Computed values

MnNiSi2 [P2_1], (010) surface by r²SCAN => surface energy 1.68 J/m2
Gd3CuO6 [P-1] by r²SCAN => formation energy -2.97 eV/atom
alpha-Zn2V2O7 by r2SCAN's bands fitted to HSE06's (with spin-orbit coupling) => band gap of the bands used, in HSE06 with spin-orbit coupling 4.04 eV
Y3SbSe2 [Immm] by r²SCAN => shear modulus 41 GPa, Young's modulus 104 GPa
Cs3(CO3)F [R-3c] by r²SCAN => volume 22.6 Å³/atom
Sc4Ir7Ge6 [Im-3m] by phonons alone in PBEsol, at 300 K => mean free path of electrons at 300 K 4.8 nm
Ti5ON4 [Immm] by isotropic Eliashberg theory in r2SCAN => superconducting temperature by isotropic Eliashberg theory 24.1 K
Hf3TaRu4 [P4/mmm] by r²SCAN => net magnetic moment 0.00 μB/atom
Li3Au13 [Amm2] by linear response in r2SCAN => electron-phonon coupling λ 0.31
SrTi4O9 [Pmmn], (010) surface by r²SCAN => surface energy 0.81 J/m2
HfSiO4 [Cmmm] by r²SCAN => density 7.39 g/cm³, energy above competing phases 320 meV/atom, cohesive energy 6.86 eV/atom; vs measured: HfSiO4 (tetragonal, I41/amd): density 7 g/cm³ (298 K)
Rb4NaNb5O15 [Pm] by HSEsol => formation energy -2.60 eV/atom
Mn3NiP2 [Pmc2_1] by r²SCAN => bulk modulus 98 GPa
FeIr8 [I4/mmm] by r²SCAN => formation energy -0.03 eV/atom
YCu4Zn4Ga4 [I4/mmm] by r²SCAN => calculated band gap 0.00 eV
VSCl [C2/m] by r2SCAN+rVV10 => bulk modulus 35 GPa